Calculated properties

| compound | space group | system | method | remark | result |
|---|---|---|---|---|---|
| gas-phase reaction CuCl(NCMe) → CuCl + MeCN | - | NCMe: acetonitrile | a collision-limit estimate on CCSD(T)//PBE0-D3(BJ) | not checked against measurements | log10 of the upper-bound first-order rate constant (s⁻¹) in the high-pressure limit at 200 °C -3.0; log10 of the upper-bound first-order rate constant (s⁻¹) in the high-pressure limit at 300 °C 0.6; log10 of the upper-bound first-order rate constant (s⁻¹) in the high-pressure limit at 400 °C 3.1 |
| zinc blende Al0.83Sc0.17N with Gd on 12.5% of the cation sites | - | stress-free, one quasi-random Al34Sc8Gd6N48 cell | r2SCAN+rVV10 | not checked against measurements | E − E_wz 93.9 meV per formula unit |
| amorphous SiOCN with 11 at.% H (Si40O40N18C10H14 model) | - | one Cl2 molecule, static structure, most stable location in one simulation box, center-to-nearest-atom distance in undisturbed glass: 3.25 Å, shortest contact: Cl···H 2.90 Å | r2SCAN+rVV10 | the glass is a bond-switching model; for the intact gas, which may also react with the glass | highest harmonic frequency of the guest (host atoms fixed) 550 1/cm; guest harm. vib. freq. (2nd highest, glass fixed) 100 1/cm; harmonic vibrational frequency of the guest's 3rd highest mode with the glass atoms frozen 70 1/cm; 4th highest harmonic vibrational wavenumber of the guest in the rigid glass 50 1/cm; 5th highest harmonic vibrational wavenumber of the guest in the rigid glass 50 1/cm; 6th highest harmonic vibrational wavenumber of the guest in the rigid glass 40 1/cm |
| rhombohedral BaTiO3 | R3m | C on Ba's site | DD-RSH-CAM | - | nearest-neighbor C-O distance (charge state +2) 1.26 angstrom; off-center displacement of C (charge state +2) 1.81 angstrom; nearest-neighbor C-O distance (charge state +1) 1.26 angstrom; off-center displacement of C (charge state +1) 1.79 angstrom; nearest-neighbor C-O distance (charge state 0) 1.34 angstrom; off-center displacement of C (charge state 0) 1.39 angstrom |
| Ru(0001) + 8.9 F nm⁻² (terrace) | - | etch step *RuOF2 + *F → RuOF3(g) (the Ru is an adatom, and takes F from the terrace), 1.01 nm² surface cell | r2SCAN+rVV10 | the open-shell product is less sure | ΔZPE for the step to the separated products -0.03 eV |
| amorphous In-Ga-Zn-O (In:Ga:Zn = 10:1:1) | - | O atom (bonded to 3 In and 1 Ga; 3.70 Å from the defect) at interstitial H (charge +1; as a hydroxyl; nearest metals In at 2.5 Å, In at 2.6 Å, In at 2.8 Å, In at 2.9 Å and In at 2.9 Å) | r²SCAN | such values missed their lab check; a learned potential made the glass; the structure isn't a minimum in HSE06; includes a lasting rearrangement of the glass | ¹⁷O NMR quadrupolar coupling parameter C_Q -3.68 MHz; EFG asymmetry parameter η 0.37 |
| amorphous InGaZnO4 of low density (5.24 g/cm³) | - | O atom (bonded to 2 Ga and 1 Zn at 1.82 to 1.97 Å), defect-free, quenched sample 2 | LAK on r2SCAN geometries | such values missed their lab check; a learned potential made the glass | ¹⁷O NMR quadrupolar coupling parameter C_Q 4.08 MHz |
| clean AlN(0001) with N adatoms | - | reaction 2 N (adatoms) → N2(g) (desorption of a group V dimer) at two adatoms in neighbouring hollows (bare N and bare N), not counting the cost of moving one adatom there from the 2×2 pattern, 1.00 nm² cell | r2SCAN+rVV10 | not checked against measurements; the products lie above the transition state; the saddle covers only part of the step | energetic span of the reaction path, desorption included (largest rise from any state to a later one) 3.43 eV |
| Cu(111) (clean surface) | - | reaction [C2H3O2]* + HfI4 → I* + [C2H3O2]HfI3* at a full inhibitor layer of acetic acid (bound by AcOH → C2H3O2* + ½ H2; 6.7 per nm²), 1.48 nm² periodic slab, gas held at 10 Pa | transition-state theory on optB88-vdW//r2SCAN+rVV10 | not checked against measurements; a product has no bond to the surface, and might desorb; the product can fall back, so it assumes a further step that takes 1 s; the top may be a constrained point on the way into the layer; with estimated vibrations | base-10 logarithm of the per-site net rate in s⁻¹ at 150 °C, assuming no competing reactions 1.2; base-10 logarithm of the per-site net rate in s⁻¹ at 250 °C, assuming no competing reactions 0.9; base-10 logarithm of the per-site net rate in s⁻¹ at 350 °C, assuming no competing reactions -0.4 |
| Si | - | Ca substitutional, q = +1, spin 1/2, with off-center relaxation of Ca, defects at 1×10²⁶ m⁻³, phonon-electron scattering omitted | r2SCAN + T-matrix and Boltzmann transport | this method missed its lab check on dopants that give free carriers; leaves out scattering by the defect's spin or reorientation; rough, as its spin state depends on the k-points; rough, as an atom is too loosely held to be harmonic; its structure depends on the supercell's size | κ_lat(200 K) 56.3 W m⁻¹ K⁻¹; κ_lat(400 K) 37.9 W m⁻¹ K⁻¹; κ_lat(600 K) 29.6 W m⁻¹ K⁻¹ |
| monoclinic ZrO2 | P2_1/c | Ti substitutional on Zr | DD-RSH-CAM | this method missed its lab check on levels | ZPL for capture of a valence-band hole (initial charge state -1) 4.12 eV; E_rel (h⁺ capture at q = -1) 1.15 eV; mean phonon energy E_ph for capture of a hole by the -1 charge state 73 meV; lower bound on the electron–phonon coupling strength (Huang–Rhys S) for hole capture at defect charge -1 15.7; classical barrier for nonradiative hole capture in charge state -1 1.91 eV; photoluminescence peak energy for radiative recombination of a valence-band hole with the defect in charge state -1 2.97 eV |
| SiCl adsorbed on Co/Si-terminated CoSi(100) precovered with 16.2 Si per nm² | - | 1.17 nm² cell | rev-vdW-DF2 | this method missed its lab check on clean surfaces; the surface itself rearranges; the layer rearranges into a lower form than its reference; an adsorbed state may be short-lived; the layer is metastable | reaction energy to form it from the gases SiH4, HCl and H2 -1.79 eV; change in adsorption energy relative to the clean surface (positive = weaker binding) -0.28 eV |